First-principles data

[r²SCAN+rVV10] ZrCl (R-3m): nearest neighbours (Zr–Cl) = 2.63 Å
[r²SCAN+rVV10 and r²SCAN] HgZnSe2 (P-4m2) (remark: signs depend on the cell's orientation): piezoelectric strain coefficient (d15) = -20.5 pC/N, piezoelectric strain coefficient (d31) = -3.4 pC/N
[r²SCAN] RbLaMo2O8 (P4/nnc), absolute temperature 600 K: cubic forces at classical thermal displacements percent of harmonic = 21, four phonon percent of heat carrying phonons scattering = 16, tunnelling percent of conductivity = 38
[r²SCAN] Mg7SiN6 (Ibam), absolute temperature 600 K: median free path (heat carriers) = 20 nm, median speed (heat carriers) = 5.1 km/s, median lifetime (heat carriers) = 3.2 ps
[r²SCAN] BaSrZrSnO6 (F-43m): powder d = 0.06 pm/V, largest d with pump and harmonic polarised alike = 0.09 pm/V, refractive index = 2.029, Miller ratio = 0.002 pm/V
[r²SCAN+rVV10] tin monoselenide (SnSe) (P2_1/m): mean phonon frequency (Sn) = 84 cm-1, mean phonon frequency (Se) = 118 cm-1
[r²SCAN+rVV10] CuIn5Se8 (P-42m): vibrational free energy (50 K) = 24 meV/atom, vibrational free energy (100 K) = 17 meV/atom, vibrational free energy (200 K) = -8 meV/atom, vibrational free energy (298 K) = -45 meV/atom, vibrational free energy (600 K) = -202 meV/atom, vibrational free energy (1000 K) = -469 meV/atom
[r²SCAN] BaGeO3 (P-62m): strongest infrared line = 799 cm-1, strongest infrared line's intensity = 708 km/mol, total infrared intensity = 2657 km/mol, highest polar longitudinal frequency = 878 cm-1